Computed values

HSE06 gives the radium manganese tantalum oxide Ra$_{3}$MnTa$_{2}$O$_{9}$ [P$\bar{3}$m1] a max. abs. magnetic moment per Mn atom (within atomic spheres) of 4.31 Bohr magnetons. HSE06 predicts that the titanium sulfide Ti$_{2}$S$_{3}$ [C2/m] has a max. abs. magnetic moment per Ti atom (within atomic spheres) of 0.75 Bohr magnetons. HSE06 gives the chromium niobium iodide CrNbI$_{6}$ [Cm] a max. abs. magnetic moment per Cr atom (within atomic spheres) of 3.24 Bohr magnetons and a max. abs. magnetic moment per Nb atom (within atomic spheres) of 1.26 Bohr magnetons. HSE06 gives PbNb(PO4)2 [C2/m] a max. abs. magnetic moment per Nb atom (within atomic spheres) of 0.47 Bohr magnetons. HSE06 predicts that AgSe2O5 [Pbcn] has a max. abs. magnetic moment per Ag atom (within atomic spheres) of 0.52 Bohr magnetons. HSE06 predicts that the rubidium nickel chromium oxide RbNiCr$_{2}$O$_{8}$ [P$\bar{3}$] has a max. abs. magnetic moment per Ni atom (within atomic spheres) of 0.92 Bohr magnetons. HSE06 gives the rubidium silver copper fluoride RbAg$_{4}$Cu$_{3}$F$_{12}$ [Im$\bar{3}$] a max. abs. magnetic moment per Cu atom (within atomic spheres) of 0.80 Bohr magnetons and a max. abs. magnetic moment per Ag atom (within atomic spheres) of 0.17 Bohr magnetons. HSE06 gives CsNbSeS$_{2}$ [P$\bar{1}$] a max. abs. magnetic moment per Nb atom (within atomic spheres) of 0.52 Bohr magnetons. HSE06 predicts that CuFe$_{3}$(PO$_{4}$)$_{4}$ [Pm] has a max. abs. magnetic moment per Fe atom (within atomic spheres) of 4.01 Bohr magnetons, a max. abs. magnetic moment per Cu atom (within atomic spheres) of 1.09 Bohr magnetons and a max. abs. magnetic moment per O atom (within atomic spheres) of 0.11 Bohr magnetons. HSE06 predicts that Cu$_{2}$VO$_{4}$(OH) [P2$_{1}$2$_{1}$2$_{1}$] has a max. abs. magnetic moment per Cu atom (within atomic spheres) of 0.77 Bohr magnetons. HSE06 predicts that the cesium molybdenum iodide Cs$_{2}$MoI$_{6}$ [Fm$\bar{3}$m] has a max. abs. magnetic moment per Mo atom (within atomic spheres) of 1.73 Bohr magnetons. HSE06 gives ZnCrO3 [C2/c] a max. abs. magnetic moment per Cr atom (within atomic spheres) of 1.71 Bohr magnetons. HSE06 gives the lithium cobalt fluoride LiCoF$_{6}$ [P$\bar{1}$] a max. abs. magnetic moment per Co atom (within atomic spheres) of 1.65 Bohr magnetons. HSE06 gives Ba3YIr2O9 [P-3m1] a max. abs. magnetic moment per Ir atom (within atomic spheres) of 0.75 Bohr magnetons and a max. abs. magnetic moment per O atom (within atomic spheres) of 0.21 Bohr magnetons. HSE06 predicts that the nickel aluminum oxide NiAl$_{2}$O$_{4}$ [Cm] has a max. abs. magnetic moment per Ni atom (within atomic spheres) of 1.69 Bohr magnetons. HSE06 gives the cesium osmium fluoride CsOsF$_{8}$ [P4/nmm] a max. abs. magnetic moment per Os atom (within atomic spheres) of 0.51 Bohr magnetons. HSE06 predicts that the potassium calcium vanadium chloride KCaVCl$_{6}$ [P$\bar{3}$1c] has a max. abs. magnetic moment per V atom (within atomic spheres) of 1.76 Bohr magnetons. HSE06 gives FeSeO4 [Pnma] a max. abs. magnetic moment per Fe atom (within atomic spheres) of 3.44 Bohr magnetons. HSE06 predicts that Sc$_{4}$GeC$_{2}$ [Cmcm] has a max. abs. magnetic moment per Sc atom (within atomic spheres) of 0.13 Bohr magnetons. HSE06 gives Sr2RhIrO8 [P-1] a max. abs. magnetic moment per Rh atom (within atomic spheres) of 0.87 Bohr magnetons and a max. abs. magnetic moment per O atom (within atomic spheres) of 0.39 Bohr magnetons. HSE06 gives AgFe$_{2}$Br$_{6}$Cl$_{2}$ [P$\bar{1}$] a max. abs. magnetic moment per Fe atom (within atomic spheres) of 3.82 Bohr magnetons, a max. abs. magnetic moment per Ag atom (within atomic spheres) of 0.29 Bohr magnetons, a max. abs. magnetic moment per Cl atom (within atomic spheres) of 0.19 Bohr magnetons and a max. abs. magnetic moment per Br atom (within atomic spheres) of 0.14 Bohr magnetons. HSE06 gives the potassium zinc manganese fluoride K$_{3}$Zn$_{2}$MnF$_{9}$ [P4/mmm] a max. abs. magnetic moment per Mn atom (within atomic spheres) of 4.19 Bohr magnetons. HSE06 gives the strontium palladium fluoride SrPd$_{2}$F$_{8}$ [C2/m] a max. abs. magnetic moment per Pd atom (within atomic spheres) of 0.61 Bohr magnetons. HSE06 predicts that Cs$_{2}$Cu$_{2}$Si$_{8}$O$_{19}$ [P2$_{1}$/m] has a max. abs. magnetic moment per Cu atom (within atomic spheres) of 0.77 Bohr magnetons. HSE06 predicts that monoclinic strontium zirconium iridium oxide Sr2ZrIrO6 [P2_1/c] has a max. abs. magnetic moment per Ir atom (within atomic spheres) of 0.52 Bohr magnetons. HSE06 gives Pb$_{2}$VOF$_{6}$ [C2/c] a max. abs. magnetic moment per V atom (within atomic spheres) of 0.73 Bohr magnetons. HSE06 gives the cobalt palladium chloride CoPdCl$_{4}$ [C2/c] a max. abs. magnetic moment per Co atom (within atomic spheres) of 2.66 Bohr magnetons. HSE06 gives the aluminum rhodium oxide AlRhO$_{4}$ [I4$_{1}$md] a max. abs. magnetic moment per Rh atom (within atomic spheres) of 0.81 Bohr magnetons and a max. abs. magnetic moment per O atom (within atomic spheres) of 0.20 Bohr magnetons. HSE06 gives the potassium lanthanum cerium oxide K$_{2}$LaCeO$_{4}$ [P2/m] a max. abs. magnetic moment per Ce atom (within atomic spheres) of 0.93 Bohr magnetons. HSE06 gives the calcium indium oxide Ca$_{6}$In$_{2}$O [Fm$\bar{3}$m] a max. abs. magnetic moment per In atom (within atomic spheres) of 0.11 Bohr magnetons. HSE06 predicts that orthorhombic Cr$_{2}$Mo$_{3}$O$_{12}$ has a max. abs. magnetic moment per Cr atom (within atomic spheres) of 2.39 Bohr magnetons. HSE06 predicts that ZnV3O7 [Pnma] has a max. abs. magnetic moment per V atom (within atomic spheres) of 0.72 Bohr magnetons.